Simulation summary

Task: estimate the GGA-PBEsol result for Zr at a substitutional site in Co [Fm-3m, #225].
Answer: m_loc (solute) -0.3 μ_B and defect-induced magnetic moment change ΔM -5.2 μ_B